Calculated properties

We ran GGA-PBEsol on the band of the skeletal bend at W bonded to five F and O (mixed with the torsion of OH bonded to Si; one mode per cell) at the reacting site after the step O-SiMe3* + WF6 → O-WF5* + SiMe3F (earlier: SiMe3(NMe2) binds at O-H and loses NMe2 as HNMe2) on α-cristobalite SiO2(101) slab bearing 4.9 single silanols (≡Si-OH) per square nanometer of surface (1.6 nm² per periodic cell) (remark: not checked against measurements; the product may have lower forms; less sure, as it couples to atoms that were held) and found that its out-of-plane IR intensity per cell is 0.1 km/mol.